First-principles data

| Crystal | System | Functional | Remark | ¹⁷O isotropic hfcc [MHz] | Principal ¹⁷O HFCC (smallest in magnitude) [MHz] | ¹⁷O hyperfine coupling A_yy (intermediate-magnitude principal value) [MHz] | Principal ¹⁷O HFCC (largest in magnitude) [MHz] |
|---|---|---|---|---|---|---|---|
| amorphous InGaZnO4 (cooled at 270 K/ps) | O atom (neighbours In at 2.06 Å (which has 4 O), In at 2.09 Å (6 O), Zn at 2.14 Å (5 O); 3.47 Å from the defect) at an O vacancy with one H 3.0 Å away (charge 0; as H on metal; the missing O was bonded to 1 In, 1 Ga and 1 Zn; the metals nearest to the vacant site are Zn at 1.7 Å, In at 2.1 Å, Ga at 2.5 Å, Zn at 3.2 Å and Zn at 3.5 Å) | r²SCAN | not checked against measurements; a learned potential made the glass; this form is never the stable one in HSE06 | -64.0 | -41.0 | -42.0 | -108 |